LiFe3V2O8 (lithium iron vanadium oxide) (C2/m, #12)
functional: r2SCAN+U
largest site-resolved magnetic moment: 3.95 μ_B
magnetic polarization J: 0.08 T
energy by which FM order is favored over the best competing order: -188 meV per magnetic atom

LiCr2F6 (lithium chromium fluoride) (C2/c, #15)
functional: DFT-r2SCAN
mass density: 3.77 g/cc
decomposition energy ΔE_d (compound minus competing phases): 16 meV atom⁻¹
energy of cohesion: 4.53 eV per atom

NaBi3O4I2 (Cmcm, #63)
functional: DFT-PBE
volume per atom: 22 A^3/atom

Mn3Cl8 (R-3m)
functional: r2SCAN+rVV10
formation energy: -1.3 eV per atom

KNiO2 (potassium nickel oxide) (Pmmn, #59)
functional: r2SCAN+rVV10
volume per atom: 14 A^3/atom

Mg-Tl-Pb compound Mg13TlPb5 (Pmmm, #47)
functional: DFT-r2SCAN
mass density: 5.28 g/cc
decomposition energy ΔE_d (compound minus competing phases): 32 meV atom⁻¹
energy of cohesion: 2.14 eV per atom
D(E_F): 0.14 per eV per atom

EuSiO3 (P212121, #19)
functional: DFT-PBE
formation energy: -2.9 eV per atom

CsCrBr2Cl (Cc, #9)
functional: a study of an altermagnet's splitting in HSE06 (with r2SCAN+rVV10's k-mesh correction)
remark: from a coarse k-mesh
average altermagnetic splitting ⟨ΔE⟩ from HSE06: 0.109 eV

W3MoB4 (tungsten molybdenum boride) (Pmm2, #25)
functional: DFT-r2SCAN
volume per atom: 10 A^3/atom

YHF2 (P63/mmc)
functional: rev-vdW-DF2
volume per atom: 13 A^3/atom

MgOsSi (magnesium osmium silicide) (P4/nmm, #129)
functional: DFT-r2SCAN
formation energy: -0.3 eV per atom

Al2Ti2O7 (aluminum titanium oxide) (C2/m, #12)
functional: DFT-r2SCAN
calculated minimum vertical gap between the valence and conduction bands: 3.44 eV

Fe2TaGa (Fm-3m)
functional: DFT-r2SCAN
rigidity modulus: 99 GPa
elastic modulus (E): 246 GPa

TiV2B4C (P63/mmc, #194)
functional: DFT-r2SCAN
rigidity modulus: 218.3 GPa
elastic modulus (E): 519 GPa

NaMn7O12 (Im-3)
functional: r2SCAN+U
magnetization M: 1.3 μB per atom

YScCl3 (yttrium scandium chloride) (C2/m, #12)
functional: HSEsol
calculated VBM–CBM gap: 1.2 eV

ScCo4B4 (scandium cobalt boride) (P42/nmc, #137)
functional: DFT-PBE
calculated VBM–CBM gap: 0.0 eV

BaSiB2Te6 (P1, #1)
functional: HSEsol
volume per atom: 28 A^3/atom

V4Mo2Ge3C3 (P-6m2)
functional: DFT-r2SCAN
bulk modulus B_0: 215 GPa

NaMnVO4 (sodium manganese vanadium oxide) (Pnma, #62)
functional: r2SCAN+U+rVV10
mass density: 3.75 g/cc
decomposition energy ΔE_d (compound minus competing phases): -17 meV atom⁻¹

LiTl2AlF6 (lithium thallium aluminum fluoride) (Fm-3m, #225)
functional: r2SCAN+rVV10
formation energy: -3.0 eV per atom

CuSe2Cl (P21/c, #14)
functional: r2SCAN+rVV10
magnetization M: 0.0 μB per atom

(H3O)Na3(SO4)2·H2O (P1, #1)
functional: DFT-r2SCAN
magnetization M: 0.0 μB per atom

MgBe5N4 (magnesium beryllium nitride) (P63mc, #186)
functional: DFT-PBE
mass density: 2.83 g/cc
decomposition energy ΔE_d (compound minus competing phases): 58 meV atom⁻¹
energy of cohesion: 5.11 eV per atom